Within r²SCAN, Zn₂BiLi₃O₆ (space group C2/m) is found to have a computed band gap of 1.97 eV.
HfY₂SrSe₆ (space group C2/m) was studied in r2SCAN+rVV10, where its shear modulus equals 20 GPa and its Young's modulus equals 51 GPa.
AgMg₅ (space group P6̄m2) was studied in r²SCAN, where its energy of formation equals -0.03 eV per atom.
Nitrogen at the oxygen position (N_O) in HfSc₂AgSr₂Ba₂LiO₈Te₂ (space group I4̄m2) was studied in the study of a defect (r2SCAN, against HSE06's band edges), where its defect's formation energy in mid-gap, under the growth that favours it equals 2.23 eV.
Within PBEsol+U+V, Mo₃V₂O₁₂ (space group C2/c) (element: V) is found to have a mean U by linear response of 6.89 eV, a mean V to the ligands by linear response of 1.78 eV and a d share of the valence-band top by PBEsol+U+V of 39 %.
Ag4SnGe3P4H12I12 (space group P1) was studied in HSE, where its density equals 3.79 g/cm³ and its energy above competing phases equals -4 meV/atom.
In₇ScO₁₂ (space group R3̄) (start: r²SCAN) was studied in GW (G₀W₀@r2SCAN), where its computed band gap equals 3.37 eV.
La₂O₃ (space group P6₃mc) was studied in HSE, where its computed least direct gap equals 5.24 eV. When La2O3 (C-form, Ia-3) is measured, the optical gap is 5.6 eV (film, onset of strong absorption, UV absorption edge).
Within r²SCAN, Ni₃Ge₂ (space group R3̄m) is found to have a bulk modulus of 163 GPa.
Within DD-RSH-CAM with spin-orbit coupling, AgY₂LiTe₄ (space group P4̄) is found to have a computed excess of the least direct gap over the band gap by DD-RSH-CAM of 0.00 eV.
Ga₂TeS (space group Pmma) was studied in HSE06+D3, where its computed least direct gap equals 1.42 eV, its computed band gap with spin-orbit coupling equals 1.23 eV, its density equals 4.99 g/cm³ and its energy above competing phases equals 37 meV/atom.
Be₄CdTe₅ (space group Cmc2₁) was studied in an optimally tuned hybrid with spin-orbit coupling, where its computed band gap equals 2.78 eV.